Calculated properties

* Ba2 Bi2 O2 Se3 (space group C2/m, no. 12): r2SCAN+rVV10 O 2p orbital occupancy per atom 5.2, occupied O 2p band centre relative to the VBM -2.62 eV, Se 4p orbital occupancy per atom 4.9, occupied Se 4p band centre relative to the VBM -1.79 eV
* Co2 Ir2 Ti1 Zn2 Zr1 (space group P-4m2, no. 115): r2SCAN Zr 4d orbital occupancy per atom 3.3, barycentre of the filled part of the Zr 4d band referenced to the Fermi energy -2.82 eV, Ti 3d orbital occupancy per atom 2.9, barycentre of the filled part of the Ti 3d band referenced to the Fermi energy -2.39 eV, Co 3d orbital occupancy per atom 7.9, barycentre of the filled part of the Co 3d band referenced to the Fermi energy -1.82 eV
* B1 Ga1 Nb2 (space group P6_3/mmc, no. 194): r2SCAN Nb 4d orbital occupancy per atom 4.1, barycentre of the filled part of the Nb 4d band referenced to the Fermi energy -2.50 eV, Ga 4s orbital occupancy per atom 1.2, barycentre of the filled part of the Ga 4s band referenced to the Fermi energy -5.98 eV, Ga 4p orbital occupancy per atom 2.1, barycentre of the filled part of the Ga 4p band referenced to the Fermi energy -2.43 eV
* Ag1 K2 Sb1 (space group Cmcm, no. 63): r2SCAN+rVV10 Sb 5p orbital occupancy per atom 4.5, occupied Sb 5p band centre relative to the VBM -0.92 eV
* K2Mg(SO4)2·2H2O (space group P-1): r2SCAN K 3p orbital occupancy per atom 6.0, occupied K 3p band centre relative to the VBM -10.90 eV, H 1s orbital occupancy per atom 0.4, occupied H 1s band centre relative to the VBM -7.38 eV, S 3p orbital occupancy per atom 1.2, occupied S 3p band centre relative to the VBM -5.82 eV
* BaSrZn2 (space group P4/mmm): r2SCAN Ba 5p orbital occupancy per atom 6.0, barycentre of the filled part of the Ba 5p band referenced to the Fermi energy -14.04 eV, Zn 3d orbital occupancy per atom 10, barycentre of the filled part of the Zn 3d band referenced to the Fermi energy -7.20 eV
* TiFeSi (space group P-62m): r2SCAN Ti 3d orbital occupancy per atom 3.0, barycentre of the filled part of the Ti 3d band referenced to the Fermi energy -2.10 eV, Fe 3d orbital occupancy per atom 6.9, barycentre of the filled part of the Fe 3d band referenced to the Fermi energy -2.30 eV, Si 3p orbital occupancy per atom 3.2, barycentre of the filled part of the Si 3p band referenced to the Fermi energy -3.63 eV
* MgCo4In (space group F-43m): r2SCAN Co 3d orbital occupancy per atom 7.8, barycentre of the filled part of the Co 3d band referenced to the Fermi energy -2.84 eV, In 5s orbital occupancy per atom 1.4, barycentre of the filled part of the In 5s band referenced to the Fermi energy -6.71 eV, In 5p orbital occupancy per atom 3.0, barycentre of the filled part of the In 5p band referenced to the Fermi energy -3.77 eV